According to r2SCAN+rVV10, Bi2OS2 (Ibam) has a mean Bader charge (Bi) of 1.59 e, a mean Bader charge (O) of -1.23 e and a mean Bader charge (S) of -0.97 e. At the r2SCAN+rVV10 level, Fr4PoS (P4/mmm) shows a mean Bader charge (Fr) of 0.72 e, a mean Bader charge (Po) of -1.39 e and a mean Bader charge (S) of -1.51 e. According to DFT (r2SCAN), Ti8CuSb2 (C2/m) has a mean Bader charge (Ti) of 0.57 e, a mean Bader charge (Cu) of -1.28 e and a mean Bader charge (Sb) of -1.64 e. According to DFT (r2SCAN), Mg4Pd (I41/a) has a mean Bader charge (Pd) of -3.79 e. At the r2SCAN+rVV10 level, BaLaCuSe3 (Pnma) shows a mean Bader charge (Ba) of 1.42 e, a mean Bader charge (La) of 1.84 e, a mean Bader charge (Cu) of 0.31 e and a mean Bader charge (Se) of -1.19 e. According to DFT (r2SCAN), Y4Ir7Si6 (Im-3m) has a mean Bader charge (Y) of 1.80 e, a mean Bader charge (Ir) of -1.30 e and a mean Bader charge (Si) of 0.32 e. According to r2SCAN+U, inverse spinel cobalt gallate (Imma) has a mean Bader charge (Co) of 1.39 e, a mean Bader charge (Ga) of 1.97 e and a mean Bader charge (O) of -1.33 e. According to DFT (r2SCAN), Y2NiGa8 (P4/mmm) has a mean Bader charge (Y) of 1.48 e, a mean Bader charge (Ni) of -0.57 e and a mean Bader charge (Ga) of -0.30 e. At the DFT (r2SCAN) level, TmNiB4 (Pbam) shows a mean Bader charge (Tm) of 1.74 e, a mean Bader charge (Ni) of 0.22 e and a mean Bader charge (B) of -0.49 e. According to r2SCAN+rVV10, MgCdSe2 (Cm) has a mean Bader charge (Mg) of 1.65 e, a mean Bader charge (Cd) of 0.82 e and a mean Bader charge (Se) of -1.24 e. According to DFT (r2SCAN), Mg2FeRuP2 (Ibam) has a mean Bader charge (Mg) of 1.62 e, a mean Bader charge (Fe) of 0.09 e, a mean Bader charge (Ru) of -0.57 e and a mean Bader charge (P) of -1.37 e. At the DFT (r2SCAN) level, Ti4FeN2 (Cmcm) shows a mean Bader charge (Ti) of 1.41 e, a mean Bader charge (Fe) of -1.95 e and a mean Bader charge (N) of -1.84 e. According to DFT (r2SCAN), PdPt4Ag4 (I4/mmm) has a mean Bader charge (Pd) of -0.06 e, a mean Bader charge (Pt) of -0.21 e and a mean Bader charge (Ag) of 0.22 e. At the DFT (r2SCAN) level, Rh8Pt2Sn (C2/m) shows a mean Bader charge (Rh) of -0.05 e, a mean Bader charge (Pt) of -0.27 e and a mean Bader charge (Sn) of 0.92 e. At the DFT (r2SCAN) level, SrPd2In3 (C2/m) shows a mean Bader charge (Sr) of 1.42 e, a mean Bader charge (Pd) of -0.96 e and a mean Bader charge (In) of 0.17 e. At the DFT (r2SCAN) level, Cu3Si (tricopper silicide) (Imm2) shows a mean Bader charge (Cu) of -0.01 e and a mean Bader charge (Si) of 0.04 e. According to DFT (r2SCAN), Y5GeP4 (I4/m) has a mean Bader charge (Y) of 1.81 e, a mean Bader charge (Ge) of -1.69 e and a mean Bader charge (P) of -1.84 e. At the DFT (r2SCAN) level, Y3Co7Al2 (R-3m) shows a mean Bader charge (Y) of 1.53 e, a mean Bader charge (Co) of -1.03 e and a mean Bader charge (Al) of 1.30 e. At the r2SCAN+rVV10 level, Ag(O2)F2 (C2/m) shows a mean Bader charge (Ag) of 1.26 e, a mean Bader charge (O) of 0.00 e and a mean Bader charge (F) of -0.63 e. At the DFT (r2SCAN) level, La2FeN2 (I4/mmm) shows a mean Bader charge (La) of 1.66 e, a mean Bader charge (Fe) of 0.11 e and a mean Bader charge (N) of -1.71 e. At the DFT (r2SCAN) level, ZrFePt2 (I4/mmm) shows a mean Bader charge (Zr) of 1.78 e, a mean Bader charge (Fe) of 0.38 e and a mean Bader charge (Pt) of -1.08 e. At the DFT (r2SCAN) level, Ba2CaPt (Pnna) shows a mean Bader charge (Ba) of 0.87 e, a mean Bader charge (Ca) of 0.61 e and a mean Bader charge (Pt) of -2.35 e. At the DFT (r2SCAN) level, Sr3SbO6 (R-3) shows a mean Bader charge (Sr) of 1.61 e, a mean Bader charge (Sb) of 3.04 e and a mean Bader charge (O) of -1.31 e. At the DFT (r2SCAN) level, Mg2Pd3Zn6 (P-1) shows a mean Bader charge (Mg) of 1.57 e, a mean Bader charge (Pd) of -1.01 e and a mean Bader charge (Zn) of -0.02 e. According to r2SCAN+U, SrMnNpO5 (P-1) has a mean Bader charge (Sr) of 1.65 e, a mean Bader charge (Mn) of 1.54 e, a mean Bader charge (Np) of 2.82 e and a mean Bader charge (O) of -1.20 e. According to DFT (r2SCAN), ZrAuAl (P-6m2) has a mean Bader charge (Zr) of 1.51 e, a mean Bader charge (Au) of -2.56 e and a mean Bader charge (Al) of 1.06 e. At the DFT (r2SCAN) level, CaNi2Al2 (P4/nmm) shows a mean Bader charge (Ca) of 1.39 e, a mean Bader charge (Ni) of -2.03 e and a mean Bader charge (Al) of 1.34 e. At the DFT (r2SCAN) level, CoPt6Cu (P4/mmm) shows a mean Bader charge (Co) of 0.81 e, a mean Bader charge (Pt) of -0.22 e and a mean Bader charge (Cu) of 0.49 e. According to DFT (r2SCAN), Cu6Au3Ga (P21/m) has a mean Bader charge (Cu) of 0.17 e, a mean Bader charge (Au) of -0.40 e and a mean Bader charge (Ga) of 0.20 e. At the DFT (r2SCAN) level, B4PoO8 (C2/c) shows a mean Bader charge (B) of 2.44 e, a mean Bader charge (Po) of 2.54 e and a mean Bader charge (O) of -1.54 e. According to DFT (r2SCAN), Ac3RuO6(BO3) (P63) has a mean Bader charge (Ac) of 2.35 e, a mean Bader charge (Ru) of 2.22 e, a mean Bader charge (B) of 2.39 e and a mean Bader charge (O) of -1.30 e. At the r2SCAN+rVV10 level, Sn3SbTe2 (Immm) shows a mean Bader charge (Sn) of 0.58 e, a mean Bader charge (Sb) of -0.47 e and a mean Bader charge (Te) of -0.63 e.